DFT results

| Formula | Space group | System | Method | Remark | Result |
|---|---|---|---|---|---|
| bare Ru(0001) | - | reaction Hf(MeCp)2Me(OMe) → Hf(MeCp)2(OMe)* + Me* (Hf(MeCp)2Me(OMe) = methoxo(methyl)bis(methylcyclopentadienyl)hafnium) at a full inhibitor layer of 3-hexyne (bound by hexyne → C6H9* + ½ H2; 3.2 per nm²), 1.57 nm² cell, gas at 10 Pa | transition-state theory on r2SCAN+rVV10 | not checked against measurements; an unconfirmed saddle; with estimated vibrations | log₁₀ of the Arrhenius prefactor for the surface reaction starting from the adsorbed state, in s⁻¹, at 250 °C 10.4; log10 of the forward rate constant from the adsorbed state (s⁻¹) at 250 °C -11.8 |
| CH3OH* + F* → CH3O* + HF* over Mo(110) at an F precoverage of 10.7 per nm² | - | 1.12 nm² of surface per periodic cell | optB88-vdW//rev-vdW-DF2 | not checked against measurements; the layer rearranges into a lower form than its reference; the layer rearranges into a higher form than its reference, and a lower one may exist; an adsorbed state may be short-lived; the layer has a lower arrangement that the search missed | reaction energy at infinite separation of the adsorbed species -0.05 eV |
| Sr-Ti co-doped wurtzite AlN with 4.17% Sr and 4.17% Ti on the cation sites | - | zero stress, one Al44Sr2Ti2N48 special quasirandom structure (SQS) | r2SCAN+rVV10 | - | ECN of Al 4.0; d_mean(Al), bond length 1.897 Å; ECN of Sr 4.0; d_mean(Sr), bond length 2.342 Å; ECN of Ti 4.0; d_mean(Ti), bond length 1.924 Å |
| amorphous In-Ga mixed oxide with a molar In-to-Ga ratio of 1:1 | - | nearest metal to an H on metal at an O vacancy holding one H (charge +1) | r2SCAN ΔSCF | not checked against measurements; a learned potential made the glass; without the cell's charged background, about 0.2 eV higher per unit of positive charge; some sites include a lasting rearrangement of the glass | In 3d XPS binding-energy shift from the element's average in the defect-free film (lowest of 4 sites occupied by In) -0.15 eV; maximum ΔEB(In 3d) over 4 In-occupied sites, referenced to the mean for In in the defect-free film 0.31 eV |
| a-SiO2 with 4.1 surface OH sites per nm² | - | etch step (*O)2SiF2 + H(g) → (*O)SiF2• + *OH (H• breaking the Si-O back bond, from the O side; once the site has reacted with 1 HF), 1.45 nm² cell, site where one silicon atom initially has bonds of 1.57 and 1.58 Å to fluorine and 1.60 and 1.61 Å to oxygen and loses the 1.61 Å bond | HSE06-D3(BJ)//r2SCAN+rVV10 | not checked against measurements; one patch of a glass that a learned potential made; one site of one small amorphous model; the surface is metastable, as it has a lower form | adsorption energy E_ads before reaction (negative = exothermic) -0.02 eV; reaction energy from separated reactants to product 0.40 eV |
| the first intermediate in the aqueous cleavage of the Si-O bond of Si(CH3)(OH)2-OH (a cluster model of a low-k organosilicate) by HF2⁻ | - | 3 further explicit waters, etchant at 1 mol/L, associative path; at this point: adduct | ωB97M-V/SMD//B3LYP-D4 | - | Wiberg bond order (WBO) of the silicon–oxygen bond to the leaving group 0.51; IAO-derived charge of the silicon center 1.82 e; q_IAO(leaving O) -0.84 e; WBI of the newly formed Si–F bond 0.44 |
| initially clean monoclinic ZrO2(-111) with 6.8 O per nm² each replaced by 2 F | - | reaction O(surface) + F2(g) → 2 F(surface) + 1/2 O2(g), simulation cell with a 1.33 nm² cross-section parallel to the surface | RPBE//r2SCAN+rVV10 | not checked against measurements | average reaction energy from zero to this coverage -4.36 eV |
| amorphous Ga-Zn mixed oxide with a molar Ga-to-Zn ratio of 1:2 | - | Ga atom (neighbours O at 1.79, 1.83 and 1.85 Å; nearest metal Ga at 2.88 Å; 1.65 Å from the defect) at an O vacancy (charge +1; the missing O was bonded to 3 Ga; nearest metals Ga at 1.6 Å, Ga at 1.9 Å, Ga at 2.4 Å, Zn at 3.5 Å and Zn at 3.7 Å) | LAK on r2SCAN geometries | not checked against measurements; a learned potential made the glass; the isotropic part lacks core polarization; this form is never the stable one in HSE06 | ⁶⁹Ga isotropic hyperfine coupling constant 875 MHz; smallest-magnitude principal component of the ⁶⁹Ga HFC tensor 816 MHz; ⁶⁹Ga hyperfine tensor eigenvalue of second-largest magnitude 821 MHz; largest-magnitude principal value of the ⁶⁹Ga hyperfine tensor 988 MHz |
| HF2⁻-induced cleavage in water of the Si–Ge bond in a Si(OSiH3)2(GeH3)-GeH3 cluster representing SiGe below its native oxide layer | - | 3 extra explicit H2O, [etchant] = 1 M, associative pathway | ωB97M-V/SMD//B3LYP-D4 | this method missed its lab check; the change with temperature is unreliable; ωB97M-V's barriers for Ge and SiGe are far above those from measured etch rates | ΔG‡ at 80 °C (maximum rise in G from the reactants or any prior minimum) 60.5 kJ/mol; log10(k_Eyring/s⁻¹) per bond at 80 °C with 1 mol/L etchant 3.9 |
| clean TiN(100) surface | - | reaction MoOF4 → MoOF3* + F* at a full inhibitor layer of acetylacetone (enol) (bound by Hacac → C5H7O2* + ½ H2; 3.4 per nm²), less one molecule per cell,, cell footprint 1.78 nm² | optB88-vdW//r2SCAN+rVV10 | not checked against measurements; its electronic state is in doubt | ΔETS (vs. separated reactants) -3.07 eV; change in transition-state energy due to the inhibitor (inhibited − uninhibited, most favorable site on each) 0.47 eV; final-state energy with products adsorbed, relative to reactants at infinite separation -4.94 eV |
| cubic copper (Cu) | Fm-3m | decohesion at a (111) layer of interstitial hydrogen atoms, H areal density 18.09 nm⁻², i.e. 1 per 2D primitive cell, uncharged cell, interlayer spacing 2.06 Å at the cut | r²SCAN | not checked against measurements | relaxed work of separation W_sep (both surfaces combined) 1.301 J m⁻² |
| 2×1-reconstructed Ge(100) with both atoms of each dimer terminated by one H apiece | - | reaction SiH4 → SiH3* + H*, 10 Pa gas pressure, 1.28 nm² cell | transition-state theory on optB88-vdW//r2SCAN+rVV10 | r2SCAN+rVV10 missed its lab check on sticking probabilities; the product can fall back, so it assumes a further step that takes 1 s; with estimated vibrations | log10 of the net rate per site in s⁻¹ at 150 °C, ignoring competing reactions -14.1; log10 of the net rate per site in s⁻¹ at 250 °C, ignoring competing reactions -10.8; log10 of the net rate per site in s⁻¹ at 350 °C, ignoring competing reactions -9.6; log10 of the net rate per site in s⁻¹ at 450 °C, ignoring competing reactions -9.7 |
| Cu2O(100) with bridging OH at an areal density of 5.6/nm², standing in for copper's native oxide | - | reaction O-H* + Ta(NMe2)5 → O-Ta(NMe2)4* + HNMe2 (Ta(NMe2)5 = pentakis(dimethylamido)tantalum), 10 Pa gas pressure, 1.43 nm² cell | transition-state theory on HSE06-D3(BJ)//r2SCAN+rVV10 | r2SCAN+rVV10 missed its lab check on sticking probabilities | Arrhenius activation energy Ea with the adsorbed state as initial state, T = 250 °C 0.29 eV; log10 of the forward rate constant from the adsorbed state (s⁻¹) at 250 °C 8.3; common logarithm of the rate coefficient for the reverse process (per second) at 250 °C 3.7; log10 of the reaction probability per surface collision at 250 °C 0.0 |
| the reaction SiH3SiHSiH3* → SiH3SiH* + SiH3* on Si-terminated hexagonal MoSi2(10-11) | - | - | harmonic transition-state theory on r2SCAN+rVV10//rev-vdW-DF2 | the same calculation in rev-vdW-DF2 missed its lab check on barriers; the surface itself rearranges; a lower path, on which other bonds change too, may exist; the barrier may be far too high, as the path may not begin at the reactant's lowest pose | log10 of the reverse rate constant in s⁻¹ at 300 °C, per site at unit coverages -1.7 |
| amorphous In-Ga-Zn oxide (In:Ga:Zn = 1:1:2) | - | In atom (neighbours O at 2.05, 2.12, 2.19, 2.22, 2.26 and 2.35 Å; nearest metal Zn at 3.02 Å; 4.73 Å from the defect) at an O vacancy (charge +1; the missing O was bonded to 2 In and 2 Zn; nearest metals Zn at 1.9 Å, In at 2.0 Å, In at 2.5 Å, Zn at 3.0 Å and Ga at 3.4 Å) | r²SCAN | not checked against measurements; a learned potential made the glass; this method's Ga and In couplings were 30 to 70% too small in two measured radicals; the isotropic part lacks core polarization; this form is never the stable one in HSE06 | ¹¹⁵In Fermi contact hyperfine coupling 95.2 MHz; ¹¹⁵In hyperfine coupling tensor principal component (smallest in magnitude) 92.6 MHz; second-strongest principal hyperfine coupling to the indium-115 nucleus 93.2 MHz; principal ¹¹⁵In hyperfine coupling constant of greatest magnitude 99.7 MHz |
| ReGa3 | P42/mnm | r2SCAN structure | r2SCAN + spin-orbit coupling + Boltzmann transport with a constant mean free path | not checked against measurements | Δρ⊥/ρ0 (orbital, averaged over three axes, Bλ = 100 T·nm) 2.0 %; Δρ⊥/ρ0 (orbital, averaged over three axes, Bλ = 1000 T·nm) 58 %; orbital Δρ∥/ρ0 averaged over three axes at Bℓ = 100 T·nm 0.57 %; orbital Δρ∥/ρ0 averaged over three axes at Bℓ = 1000 T·nm 14 % |
| SiHOH adsorbed on the Si-terminated (112) surface of tetragonal WSi2 | - | - | optB88-vdW//rev-vdW-DF2 | the same calculation in rev-vdW-DF2 missed its lab check | E_f [H2O(g)/SiH4(g)/H2(g) reference] -1.38 eV |
| bare Pt(111) | - | reaction [C6H15O3Si]* + Ru(tmm)(CO)3 → [C6H15O3Si]Ru(tmm)(CO)2* + CO (Ru(tmm)(CO)3 = tricarbonyl(trimethylenemethane)ruthenium) at a full inhibitor layer of trimethoxy(propyl)silane (bound by Si(nPr)(OMe)3 → SiC6H15O3* + ½ H2; 1.8 per nm²), 1.67 nm² cell, gas at 10 Pa | transition-state theory on rev-vdW-DF2//r2SCAN+rVV10 | not checked against measurements; an unconfirmed saddle; with estimated vibrations | log10 of the net rate per site in s⁻¹ at 150 °C, ignoring competing reactions -18.2; log10 of the net rate per site in s⁻¹ at 250 °C, ignoring competing reactions -15.1; log10 of the net rate per site in s⁻¹ at 350 °C, ignoring competing reactions -13.0 |
| clean Au(111) | - | ordered monolayer of the carboxylic acid C9H18O2 (R-COOH → RCOO* + ½ H2, R = octyl), 5.49 molecules per square nanometre, with 2 in the computational cell | rev-vdW-DF2 | without the herringbone reconstruction | count of tail torsion angles in the gauche state 0 per cell; average number of molecule–surface bonds 2 per molecule; mean molecule–substrate oxygen–gold bond distance 2.23 Å |
| reactant complex of the gas-phase insertion Co(tmeda)Cl2 + SiCl2 → Co(SiCl3)(tmeda)Cl | - | quartet; tmeda: tetramethylethylenediamine | ωB97X-D3(BJ) | - | S − S(separated reactants) at 298 K and 1 bar -187.4 J/(mol K); d(Co–Cl) of the shorter extra bond linking the two reactants 2.53 Å; Mayer BO (Co-Cl, shorter additional reactant–reactant bond) 0.33; length of the longer additional bond between the reactants (Co-Cl) 2.72 Å; Co–Cl Mayer bond order (longer extra bond linking the reactants) 0.25; net charge of the first reactant fragment from Hirshfeld population analysis 0.13 e |
| hexagonal La2O3 | P-3m1 | Si on La's site, charge +1 | r²SCAN | such values missed their lab check, which had only other elements | ΔEB(La 3d) relative to the perfect crystal (initial state, mean of 3 atoms 3.3 Å from the defect centre) 0.16 eV; ΔEB(La 3d) relative to the perfect crystal (initial state, mean of 5 atoms 4.0 Å from the defect centre) 0.24 eV |
| monoclinic indium gallium zinc oxide (InGaZnO4) | P2/m | F_O center, ordered cations, ground-state configuration in each charge state | r²SCAN | not checked against measurements | algebraically smallest eigenvalue of Pij, the elastic dipole tensor, in the +1 charge state with EF at the valence-band edge (positive if the crystal expands) 1.9 eV; intermediate principal double-force moment of the defect (elastic dipole, positive = expansive), charge +1, Fermi level at the top of the valence band 2.9 eV; largest principal elastic dipole component, q = +1, Fermi level referenced to and set at the VBM (positive sign for lattice dilation) 7.1 eV |
| initially bare Si(100), with buckled dimers (p(2×2)), after adsorbing 5.1 Cl per nm² | - | 1.18 nm² cell | r2SCAN+rVV10 | - | back bonds broken per computational cell 0.0 |
| amorphous In-Zn mixed oxide with a molar In-to-Zn ratio of 1:3 | - | Zn atom (with a share of the trapped electrons; neighbours O at 2.00, 2.01 and 2.28 Å; nearest metal Zn at 2.59 Å; 1.69 Å from the defect) at an O vacancy (charge 0; the missing O was bonded to 1 In and 3 Zn; nearest metals Zn at 1.7 Å, Zn at 1.9 Å, In at 2.2 Å, Zn at 2.4 Å and Zn at 3.1 Å) | LAK ΔSCF on r2SCAN geometries | not checked against measurements; a learned potential made the glass; it may ionize in a larger cell | EB(Zn 2p) − ⟨EB(Zn 2p, defect-free film)⟩ -0.07 eV |